When gaseous Zr(SiMe3)Cl3 is calculated with PBE0-D3(BJ), the total dipole moment is 1.08 D, the orbital energy of the HOMO is -6.80 eV, the calculated energy difference between the LUMO and the HOMO is 4.35 eV, the zero point energy is 300.8 kJ mol⁻¹, the standard molar entropy at 298 K is 505 J/(mol K) and the wavenumber of the strongest IR-active mode in the harmonic approximation is 858 cm⁻¹.